Simulation summary

formula; case; functional; remark; barrier height from the adsorbed reactant to the transition state [eV]
reaction BN(C(CH3)(NCH(CH3)2))(CH(CH3)2)* → iPr-amd* + B* on Cu(111); iPr-amd: N,N'-diisopropylacetamidinate; r2SCAN+rVV10//rev-vdW-DF2; the same calculation in rev-vdW-DF2 missed its lab check; 2.02
the reaction Ru(acac)2(CO)* → Ru(acac)2* + CO* on Al-terminated RuAl(100); acac: acetylacetonate; optB88-vdW//rev-vdW-DF2; "the same calculation in rev-vdW-DF2 missed its lab check; the saddle has no imaginary mode on a rigid slab"; 1.55